Computed values

1. gas-phase oxidative-addition pathway from Ru(CO)3 + Si2H6 to Ru(SiH3)2(CO)3: collision theory for hard spheres 5 Å across (remark: not checked against measurements; no saddle was found, and the real rate may be far lower; may be far slower at low pressure) common logarithm of an upper bound on the second-order rate coefficient in cm³ molecule⁻¹ s⁻¹ at 100 °C in the infinite-pressure limit -9.5, common logarithm of an upper bound on the second-order rate coefficient in cm³ molecule⁻¹ s⁻¹ at 200 °C in the infinite-pressure limit -9.4, common logarithm of an upper bound on the second-order rate coefficient in cm³ molecule⁻¹ s⁻¹ at 300 °C in the infinite-pressure limit -9.4, common logarithm of an upper bound on the second-order rate coefficient in cm³ molecule⁻¹ s⁻¹ at 400 °C in the infinite-pressure limit -9.4